CdTe (space group F-43m), (111)[-1-12] shear loading, all other σij = 0 by r2SCAN → interatomic distance of the most elongated Cd-Te neighbor pair at 0% applied shear strain 2.838 angstrom, interatomic distance of the most elongated Cd-Te neighbor pair at 1.4% applied shear strain 2.838 angstrom, interatomic distance of the most elongated Cd-Te neighbor pair at 3.5% applied shear strain 2.840 angstrom, interatomic distance of the most elongated Cd-Te neighbor pair at 7% applied shear strain 2.842 angstrom, interatomic distance of the most elongated Cd-Te neighbor pair at 10.5% applied shear strain 2.848 angstrom, interatomic distance of the most elongated Cd-Te neighbor pair at 14% applied shear strain 2.856 angstrom